Calculated properties

We ran PBEsol on monoclinic KCrAs2S7 (space group C2, no. 5) (+0.8% isotropic strain within the (001) plane) and found that its mean electron mass is 0.35 electron masses.
We ran rev-vdW-DF2 on monoclinic Sn2OF2 (space group C2/m, no. 12) (+1.6% isotropic strain within the (100) plane) and found that its longest distance from O to its first shell of neighbours is 2.129 Å and its strain normal to the (100) plane is -1.313 %.
When trigonal CdGe2I6 (space group P-3m1, no. 164) (+1% isotropic strain within the (0001) plane) is calculated with rev-vdW-DF2, the volume is 36 Å³ per atom.
We ran r2SCAN on LaTiNO2 (space group Pmma) (at 5 GPa) and found that its computed smallest direct gap is 1.102 eV.